PBEsol gives a lithium atom occupying a copper lattice site (LiCu) in Sr₂Pt₄CuAl₃ [P-4m2, No. 115] (1 in 4) a substitutional energy of -0.54 eV.